Calculated properties

ordered Cd₀.₄Zn₀.₆S₀.₈Se₀.₂ (R3m); PET-MAD-S 1.6 (machine-learned potential); G_VRH 23.29 GPa; polycrystalline Young's modulus (Hill) 62.33 GPa; C11 99.34 GPa; C12 45.98 GPa; C13 42.10 GPa; C33 120.9 GPa
lithium thiogallate (P-3m1); PBEsol (remark: without LO-TO splitting); highest-frequency Γ mode without LO–TO splitting 379 1/cm